Simulation summary

With rev-vdW-DF2, we obtain for Si3H8* → SiH3SiHSiH3* + H* on Si-terminated IrSi(011) (b < a < c) with 7.6 Si nm⁻² preadsorbed (1.57 nm² cell) (remark: this method missed its lab check on clean surfaces' barriers; it binds differently on the clean surface; the clean surface's value is doubtful) a transition-state energy relative to that on the clean surface, both referenced to the gas phase of 0.12 eV.
Calculations on the reaction Ru(C2H5)Cp(CO)2* → RuCp(CO)2* + C2H5* on Ru(10-15) precovered with 8.9 NH per nm² (1.69 nm² cell) with optB88-vdW//rev-vdW-DF2 (remark: the same calculation in rev-vdW-DF2 missed its lab check on clean surfaces' barriers; it binds differently on the clean surface) yield a transition-state energy relative to that on the clean surface, both referenced to the gas phase of 2.42 eV.
Calculations on the transfer of one hydrogen atom from CH3OH* to the surface, leaving CH2OH*, on Rh(211) initially covered with 1.7 EtCp groups/nm² (1.78 nm² cell) with rev-vdW-DF2 (remark: this method missed its lab check on clean surfaces' barriers; the clean surface's cell may differ in width) yield a transition-state energy relative to that on the clean surface, both referenced to the gas phase of 0.14 eV.
With RPBE//rev-vdW-DF2, we obtain for the reaction Mo(PhEt)2* → Mo(cyclo[C(CHCH3)CHCHCHCHCH])(PhEt)* + H* on Mo(110) precovered with 9.1 CO per nm² (1.75 nm² cell, PhEt: ethylbenzene) (remark: it binds differently on the clean surface) a transition-state energy relative to that on the clean surface, both referenced to the gas phase of 1.86 eV.
Calculations on the reaction Rh(Cp)* → Rh(cyclo[CCHCHCHCH])* + H* on Al/Rh-terminated RhAl(110) precovered with 4.9 AlCl per nm² (1.01 nm² cell) with optB88-vdW//rev-vdW-DF2 (remark: the same calculation in rev-vdW-DF2 missed its lab check on clean surfaces' barriers) yield a transition-state energy relative to that on the clean surface, both referenced to the gas phase of -1.21 eV.
With rev-vdW-DF2, we obtain for bond scission in Ti(CH3)Cl3* to give TiCl3* and CH3* on Al-terminated Al3Ti(110) with a pre-existing H adlayer of 17.1 atoms per nm² (1.4 nm² cell) (remark: this method missed its lab check on clean surfaces' barriers; the saddle has no imaginary mode on a rigid slab; the layer rearranges into a higher form than its reference, and a lower one may exist; the search may have missed a lower arrangement of the layer; it binds differently on the clean surface) a transition-state energy relative to that on the clean surface, both referenced to the gas phase of 0.81 eV.
Calculations on the reaction SiH4* → SiH3* + H* on Si-terminated Mo3Si(110) precovered with 8.9 Cl per nm² (1.35 nm² cell) with optB88-vdW//rev-vdW-DF2 (remark: the same calculation in rev-vdW-DF2 missed its lab check on clean surfaces' barriers; the layer rearranges into a higher form than its reference, and a lower one may exist; it binds differently on the clean surface) yield a transition-state energy relative to that on the clean surface, both referenced to the gas phase of 2.21 eV.
With rev-vdW-DF2, we obtain for the reaction Ni(tmeda)Cl2* → Ni(tmeda)Cl* + Cl* on Al/Ni-terminated NiAl(110) precovered with 7.3 CH3 per nm² (1.64 nm² cell, tmeda: tetramethylethylenediamine) (remark: this method missed its lab check on clean surfaces' barriers; only an estimate, as no saddle converged; it binds differently on the clean surface) a transition-state energy relative to that on the clean surface, both referenced to the gas phase of 0.88 eV.
Calculations on the reaction Si3H8* → SiH3SiH2SiH2* + H* on Si-terminated tetragonal WSi2(112) precovered with 8.0 Cl per nm² (1.24 nm² cell) with optB88-vdW//rev-vdW-DF2 (remark: the same calculation in rev-vdW-DF2 missed its lab check on clean surfaces' barriers; the layer has a lower arrangement that the search missed; the surface itself rearranges; counts from the reactant's rearranged layer; the top may be too high, as its layer is in a higher form than the reactant's; may include a further rebuilding of the surface; it binds differently on the clean surface) yield a transition-state energy relative to that on the clean surface, both referenced to the gas phase of 0.60 eV.
With RPBE//rev-vdW-DF2, we obtain for AlH(CH3)2* dissociation to Al(CH3)2* and H* on the Al/Sc-terminated Al3Sc(111) surface at a preadsorbed CH3 coverage of 8.6 nm⁻² (1.16 nm² cell) (remark: it binds differently on the clean surface) a transition-state energy relative to that on the clean surface, both referenced to the gas phase of 2.38 eV.
With rev-vdW-DF2, we obtain for SiH2Cl2* dissociating to SiHCl2* and H* on δ-Ni2Si(100) (b < a < c), Ni-terminated and precovered with 22.9 Ni/nm² (1.05 nm² cell) (remark: this method missed its lab check on clean surfaces' barriers; the saddle is mainly another motion than the bond's breaking; it binds differently on the clean surface) a transition-state energy relative to that on the clean surface, both referenced to the gas phase of 0.87 eV.
Calculations on the reaction SiH3Cl* → SiH2Cl* + H* on Co/Si-terminated CoSi(100) precovered with 1.9 (EtCp) per nm² (1.56 nm² cell) with optB88-vdW//rev-vdW-DF2 (remark: the same calculation in rev-vdW-DF2 missed its lab check on clean surfaces' barriers; the clean surface's value is doubtful; the clean surface's cell may differ in width) yield a transition-state energy relative to that on the clean surface, both referenced to the gas phase of -0.02 eV.
Calculations on the elementary step Ir(CH2CHCH2)(CO)3* + O* ⟶ Ir(CH2CHCH)(CO)3* + OH* on O-precovered Ir(211) at 7.7 O per nm² (1.82 nm² cell) with RPBE//rev-vdW-DF2 (remark: only an estimate, as no saddle converged; the clean surface's cell may differ in width) yield a transition-state energy relative to that on the clean surface, both referenced to the gas phase of 2.79 eV.
Calculations on the reaction H2* → 2 H* on Si-terminated CoSi2(111) precovered with 9.9 Cl per nm² (1.12 nm² cell) with optB88-vdW//rev-vdW-DF2 (remark: the same calculation in rev-vdW-DF2 missed its lab check on clean surfaces' barriers; the layer has a lower arrangement that the search missed; the barrier may be too high, as the path starts above the reactants' lowest state; the surface itself rearranges; counts from the reactant's rearranged layer; the top may be too high, as its layer is in a higher form than the reactant's; may include a further rebuilding of the surface; DFT didn't follow the whole path; the clean surface's value is doubtful) yield a transition-state energy relative to that on the clean surface, both referenced to the gas phase of 0.98 eV.
Calculations on bond scission in Al(CH3)3* to give Al(CH3)2* and CH3* on Al-terminated Al3Ta(110) with a pre-existing I adlayer of 5.7 atoms per nm² (1.4 nm² cell) with r2SCAN+rVV10//rev-vdW-DF2 (remark: the same calculation in rev-vdW-DF2 missed its lab check on clean surfaces' barriers; only an estimate, as no saddle converged; it binds differently on the clean surface; the clean surface's value is doubtful) yield a transition-state energy relative to that on the clean surface, both referenced to the gas phase of 0.71 eV.
With r2SCAN+rVV10//rev-vdW-DF2, we obtain for the reaction Al(CH3)3* → Al(CH3)2* + CH3* on Al/Co-terminated CoAl(110) precovered with 6.6 Cl per nm² (0.91 nm² cell) (remark: the same calculation in rev-vdW-DF2 missed its lab check on clean surfaces' barriers; the saddle has no imaginary mode on a rigid slab; the energy of spin polarization is rev-vdW-DF2's; the layer rearranges into a higher form than its reference, and a lower one may exist; the slab's lower magnetic state isn't used; it binds differently on the clean surface; DFT didn't follow the whole path; the clean surface's value is doubtful) a transition-state energy relative to that on the clean surface, both referenced to the gas phase of 1.20 eV.
With r2SCAN+rVV10//rev-vdW-DF2, we obtain for HCl dissociation (HCl* → Cl* + H*) on NbSi2(10-12), Si terminated, at a Cl precoverage of 9.1 per nm² (1.53 nm² cell) (remark: the same calculation in rev-vdW-DF2 missed its lab check on clean surfaces' barriers; the layer has a lower arrangement that the search missed; the surface itself rearranges; counts from the reactant's rearranged layer; the search may have missed a lower arrangement of the layer; may include a further rebuilding of the surface; the clean surface was searched harder than the layer; the clean surface's value is doubtful) a transition-state energy relative to that on the clean surface, both referenced to the gas phase of 0.95 eV.
Calculations on the reaction Cu(P(CH3)3)(acac)* → Cu(acac)* + P(CH3)3* on Al-terminated θ-CuAl2(001) precovered with 1.6 acac per nm² (1.83 nm² cell, acac: acetylacetonate) with r2SCAN+rVV10//rev-vdW-DF2 (remark: the same calculation in rev-vdW-DF2 missed its lab check on clean surfaces' barriers; the saddle has no imaginary mode on a rigid slab; the surface itself rearranges; the clean surface's value is doubtful) yield a transition-state energy relative to that on the clean surface, both referenced to the gas phase of -0.03 eV.
Calculations on RhCl(CO)2* scission to Rh(CO)2* + Cl* on Si-terminated RhSi (011) (MnP structure type, axis convention b < a < c) precovered by 20.2 Rh nm⁻² (1.58 nm² cell) with RPBE//rev-vdW-DF2 (remark: the surface itself rearranges; the clean surface's value is doubtful) yield a transition-state energy relative to that on the clean surface, both referenced to the gas phase of -1.02 eV.
With rev-vdW-DF2, we obtain for the reaction SiH3CH3* → CH3* + SiH3* on Si-terminated TaSi2(10-12) precovered with 7.9 CH3O per nm² (1.53 nm² cell) (remark: this method missed its lab check on clean surfaces' barriers; the layer has a lower arrangement that the search missed; the barrier may be too high, as the path starts above the reactants' lowest state; the surface itself rearranges; counts from the reactant's rearranged layer; the top may be too high, as its layer is in a higher form than the reactant's; the search may have missed a lower arrangement of the layer; may include a further rebuilding of the surface; the clean surface's value is doubtful; it binds differently on the clean surface) a transition-state energy relative to that on the clean surface, both referenced to the gas phase of 3.02 eV.
With optB88-vdW//rev-vdW-DF2, we obtain for the reaction RuCl4* → RuCl3* + Cl* on Ru/Si-terminated CsCl-type RuSi(110) precovered with 4.1 N(CH3)2 per nm² (0.97 nm² cell) (remark: the same calculation in rev-vdW-DF2 missed its lab check on clean surfaces' barriers; the saddle has no imaginary mode on a rigid slab; the surface itself rearranges; the layer rearranges into a higher form than its reference, and a lower one may exist) a transition-state energy relative to that on the clean surface, both referenced to the gas phase of 2.57 eV.
Calculations on the reaction Ru(Me-amd)2(CO)2* → Ru(CH3NC(CH3)NCH2)(Me-amd)(CO)2* + H* on Al-terminated RuAl(100) precovered with 1.9 CH3CH(CH2)CH3 per nm² (1.61 nm² cell, Me-amd: N,N'-dimethylacetamidinate) with optB88-vdW//rev-vdW-DF2 (remark: the same calculation in rev-vdW-DF2 missed its lab check on clean surfaces' barriers; it binds differently on the clean surface) yield a transition-state energy relative to that on the clean surface, both referenced to the gas phase of -0.95 eV.
With optB88-vdW//rev-vdW-DF2, we obtain for the SiH2Cl2* → SiHCl2* + H* step on Ni/Si-terminated NiSi(111) carrying 0.6 preadsorbed 1,4-diisopropyl-1,4-diazabutadiene (iPr-dad) ligands per nm² (1.54 nm² cell, iPr-dad: 1,4-diisopropyl-1,4-diazabutadiene) (remark: the same calculation in rev-vdW-DF2 missed its lab check on clean surfaces' barriers; the clean surface's cell may differ in width; it binds differently on the clean surface) a transition-state energy relative to that on the clean surface, both referenced to the gas phase of 0.03 eV.